According to r2SCAN+U shifted to the HSE06 gap, Ca2CoIrO6 (#2) has a n(0) of 2.82, an electronic contribution to the dielectric constant of 7.94, a real part of the complex refractive index at 589 nm of 2.66, a long-wavelength refractive-index anisotropy of 0.240, a birefringence at 589 nm of 0.196 and a photon energy at which the direct absorption coefficient reaches 1 μm⁻¹ of 1.53 eV.
According to r2SCAN shifted to the HSE06 gap, SnNb2O6 (R3) has a n(0) of 2.29, an electronic contribution to the dielectric constant of 5.23, a real part of the complex refractive index at 589 nm of 2.38, a long-wavelength refractive-index anisotropy of 0.055, a birefringence at 589 nm of 0.055 and a V-number of 18.
According to r2SCAN shifted to the HSE06 gap, AsBa2F7 (#15) has a n(0) of 1.58, an electronic contribution to the dielectric constant of 2.50, a real part of the complex refractive index at 589 nm of 1.60, a long-wavelength refractive-index anisotropy of 0.049, a birefringence at 589 nm of 0.052 and a V-number of 59.
At the r2SCAN+rVV10 shifted to the HSE06 gap level, Se5Sr6Te (#12) shows a n(0) of 2.20, an electronic contribution to the dielectric constant of 4.86, a real part of the complex refractive index at 589 nm of 2.32, a long-wavelength refractive-index anisotropy of 0.000, a birefringence at 589 nm of 0.001 and a V-number of 13.
According to r2SCAN+rVV10 shifted to the HSE06 gap, Cu2F8Ge (#12) has a n(0) of 1.50, an electronic contribution to the dielectric constant of 2.24, a real part of the complex refractive index at 589 nm of 1.51, a long-wavelength refractive-index anisotropy of 0.087, a birefringence at 589 nm of 0.093 and a V-number of 68.
According to r2SCAN+U+rVV10 shifted to the HSE06 gap, Li2MnSnCl8 (P2/m) has a n(0) of 1.84, an electronic contribution to the dielectric constant of 3.37, a real part of the complex refractive index at 589 nm of 1.88, a long-wavelength refractive-index anisotropy of 0.037, a birefringence at 589 nm of 0.040 and a photon energy at which the direct absorption coefficient reaches 1 μm⁻¹ of 3.56 eV.
At the r2SCAN shifted to the HSE06 gap level, K2Li2S4Th (#12) shows a n(0) of 2.07, an electronic contribution to the dielectric constant of 4.30, a real part of the complex refractive index at 589 nm of 2.16, a long-wavelength refractive-index anisotropy of 0.084, a birefringence at 589 nm of 0.102 and a V-number of 17.
According to r2SCAN shifted to the HSE06 gap, CsCu5S3 (#51) has a n(0) of 2.75, an electronic contribution to the dielectric constant of 7.59, a real part of the complex refractive index at 589 nm of 3.26, a long-wavelength refractive-index anisotropy of 0.319, a birefringence at 589 nm of 0.871 and a photon energy at which the direct absorption coefficient reaches 1 μm⁻¹ of 1.75 eV.
At the r2SCAN shifted to the HSE06 gap level, BeSe2Zn (#26) shows a n(0) of 2.41, an electronic contribution to the dielectric constant of 5.79, a real part of the complex refractive index at 589 nm of 2.51, a long-wavelength refractive-index anisotropy of 0.037, a birefringence at 589 nm of 0.042 and a V-number of 19.
According to r2SCAN shifted to the HSE06 gap, Ca10F2O24P3V3 (#174) has a n(0) of 1.77, an electronic contribution to the dielectric constant of 3.14, a real part of the complex refractive index at 589 nm of 1.80, a long-wavelength refractive-index anisotropy of 0.000, a birefringence at 589 nm of 0.000 and a V-number of 42.
According to r2SCAN+rVV10 shifted to the HSE06 gap, GeK2NpS4 (#10) has a n(0) of 2.50, an electronic contribution to the dielectric constant of 6.25, a real part of the complex refractive index at 589 nm of 2.66, a long-wavelength refractive-index anisotropy of 0.361, a birefringence at 589 nm of 0.521 and a photon energy at which the direct absorption coefficient reaches 1 μm⁻¹ of 1.76 eV.
At the r2SCAN shifted to the HSE06 gap level, Dy2ErO6Rb3 (#12) shows a n(0) of 1.83, an electronic contribution to the dielectric constant of 3.34, a real part of the complex refractive index at 589 nm of 1.86, a long-wavelength refractive-index anisotropy of 0.061, a birefringence at 589 nm of 0.065 and a V-number of 42.